DFT results

[DFT-PBEsol] ordered NbAs₀.₅P₀.₅ (#8): formation energy = -0.93 eV per atom
[r²SCAN+D3(BJ)] ZnTeCl (#11): formation energy = -0.74 eV per atom
[DFT-PBE] ordered TiS₀.₂₅Se₁.₂₅Te₀.₅ (#6) (remark: doubtful: it includes the strain energy of another functional's geometry): formation energy = -0.91 eV per atom
[vdW-DF-cx] ZrTi₆N₇ (#12) (remark: doubtful: it includes the strain energy of another functional's geometry): formation energy = -1.95 eV per atom
[DFT (r2SCAN)] Mg2InAlO5 (P63/mmc): formation energy = -2.72 eV per atom
[DFT (r2SCAN)] HfAlC₂ (#166) (remark: doubtful): formation energy = -0.27 eV per atom
[DFT-PBEsol] MnGe2 (Fmmm) (remark: not the ground state): formation energy = -0.12 eV per atom
[DFT-PBEsol] KLaSn₂O₆ (#225): formation energy = -2.10 eV per atom
[DFT-PBE] TlInV2O6 (R-3), R-3 order with 0% unlike pairs: formation energy = -1.58 eV per atom
[MACE-MPA-0 (machine-learned potential)] CoPtAl₂ (#156): formation energy = -0.29 eV per atom
[MACE-MPA-0 (machine-learned potential)] NbReS₃Se (#156) (remark: doubtful: it includes the strain energy of another functional's geometry): formation energy = -0.58 eV per atom
[rev-vdW-DF2] bismuth triiodide (#162): formation energy = -0.80 eV per atom [observed: BiI3 (R-3): formation enthalpy -150.6 kJ/mol, or -0.3902 eV/atom (298 K)]
[DFT-PBEsol] Lu2InGaSe6 (P-6m2): formation energy = -0.98 eV per atom
[DFT-PBE] SnAl₂HfO₆ (#123): formation energy = -2.45 eV per atom
[DFT-PBE] AgAl (#166), R3̄m starting geometry: formation energy = -0.05 eV per atom
[DFT-PBEsol] SnPtSSe₃ (#156) (remark: doubtful: it includes the strain energy of another functional's geometry): formation energy = -0.39 eV per atom
[DFT (r2SCAN)] Li₆SbBi (#166): formation energy = -0.70 eV per atom
[DFT-PBE] TaWS₄ (#187) (remark: doubtful: it includes the strain energy of another functional's geometry): formation energy = -0.97 eV per atom
[DFT-PBEsol] ordered Zr₀.₅Ti₀.₅MoSi₂ (#25) (remark: doubtful: it includes the strain energy of another functional's geometry): formation energy = -0.40 eV per atom
[DFT-PBE] SrAl2ZrO6 (Imm2): formation energy = -3.04 eV per atom
[DFT-PBEsol] GeTe (P63/mmc): formation energy = -0.03 eV per atom [observed: GeTe (R3m): formation enthalpy -0.169 eV/atom (298 K)]
[DFT-PBE] Pb₃Zr₂HfO₉ (#6) (remark: doubtful: it includes the strain energy of another functional's geometry): formation energy = -2.48 eV per atom
[MACE-MPA-0 (machine-learned potential)] Ba₂CaZr₃O₉ (#65): formation energy = -3.33 eV per atom
[PBE+D3(BJ)] ordered Cd₀.₅Zn₀.₅Cl₂ (#10): formation energy = -1.17 eV per atom